Task: estimate the SCAN+rVV10 result for a sheet of monoclinic PtSSe (No. 8) (1L) (remark: doubtful).
Answer: electron affinity 4.76 eV

Q: What does vdW-DF-cx give for the (1 0 0) face of tetragonal TiZnBaSe<sub>4</sub> (No. 125) (t<sub>film</sub> = 4.1 Å)?
A: The electron affinity is 3.56 eV.